DFT results

Task: estimate the r2SCAN meta-GGA result for Sc2NiPd in P4/mmm (remark: metallic, and in good metals electrons carry most of the heat).
Answer: ratio of bulk to shear moduli (K/G) 2.71, vl 5.29 km/s, vt 2.63 km/s, mean sound velocity vm 2.95 km/s, Debye temperature 344 K and minimum phonon thermal conductivity 0.90 W/(m·K)

Task: estimate the r2SCAN meta-GGA result for Y3FePt12 in P4/mmm.
Answer: volume per atom 16.6 Å3/atom